Calculated properties

Crystal & Space group & Method & Remark & Result \\
\hline
Pd2Ge2TeSe & P21 & r2SCAN+rVV10 & - & N(E) within ~0.4 eV of EF 0.260 states/eV per atom \\
CuCo5Ge3 & P63/mcm, #193 & r2SCAN-L & doubtful: it includes the strain energy of another functional's geometry & heat of formation -0.02 eV/atom \\
RhAgIr6 & P4/mmm, #123 & GGA-PBEsol & - & heat of formation 0.22 eV/atom \\
ordered In0.6Al0.4P & C2/m, #12 & WC & - & N(E) within ~0.2 eV of EF 0.454 states/eV per atom \\